Calculated properties

monoclinic AsIn5N2PSb (Cm, #8); r2SCAN+SOC (remark: doubtful: it includes the strain energy of another functional's geometry); In5N2PAs2–In5N2PSb2 mixing energy (Imm2 endmembers as reference) 1.622 meV per atom